Q: What does r2SCAN+rVV10 give for a freestanding (-101)-oriented monoclinic Hf0.5Zr0.5O2 (P21/c) thin film with a thickness of 8 cation layers (alternating Hf/Zr layers, coverage of 1 HCl per 35 Å² surface cell on each side) (remark: not checked against measurements)?
A: The spacing between cation layers 1 and 2 (counted from the surface, mean of both faces) is 1.871 Å, the spacing between cation layers 2 and 3 (counted from the surface, mean of both faces) is 2.039 Å, the spacing between cation layers 3 and 4 (counted from the surface, mean of both faces) is 1.986 Å and the spacing between cation layers 4 and 5 (counted from the surface, mean of both faces) is 1.972 Å.

Q: What does r2SCAN+rVV10 give for a freestanding ZrO2 membrane with (111) faces and 5 cation layers, derived from the polar oIII polymorph (Pca2_1) (polar axis c, in-plane lattice relaxed, with areas as cut, with 1 × (OH⁻ added on the positive face and H⁺ added on the negative face) per 46 Å² cell) (remark: not checked against measurements)?
A: The spacing between cation layers 1 and 2 (counted from the polarization's positive face) is 3.010 Å, the spacing between cation layers 2 and 3 (counted from the polarization's positive face) is 2.993 Å, the spacing between cation layers 3 and 4 (counted from the polarization's positive face) is 3.008 Å and the spacing between cation layers 4 and 5 (counted from the polarization's positive face) is 2.995 Å.

Task: estimate the r2SCAN+rVV10 result for a free-standing (111) film of 2 cation layers cut from non-polar orthorhombic (Pbcn) HfO2 (indexed on a 4.9 × 5.7 × 5.2 Å cell, bare) (remark: not checked against measurements).
Answer: spacing between cation layers 1 and 2 (counted from the surface, mean of both faces) 3.009 Å

Q: What does r2SCAN+rVV10 give for an unsupported w-AlN(10-10) film (P6_3mc, 3 cation layers) (bare surfaces) (remark: not checked against measurements; it may have no barrier to the lower form; only metastable)?
A: The spacing between cation layers 1 and 2 (counted from the surface, mean of both faces) is 2.601 Å.

Q: What does r2SCAN+rVV10 give for a free-standing rutile (P42/mnm) TiO2(101) slab with 6 cation layers (2×1 cell, with 2 × (O replaced by 2 F) on each face per 50 Å² cell) (remark: not checked against measurements)?
A: The spacing between cation layers 1 and 2 (counted from the surface, mean of both faces) is 2.457 Å, the spacing between cation layers 2 and 3 (counted from the surface, mean of both faces) is 2.518 Å and the spacing between cation layers 3 and 4 (counted from the surface, mean of both faces) is 2.452 Å.